First-principles data

At the an independent-particle absorption spectrum (r2SCAN, shifted to HSE06's gap) level, TaBO₄ (I4₁/amd) (gap: HSE06, wavelength: 589, thickness: 500) shows a reciprocal dispersive power of 40.3.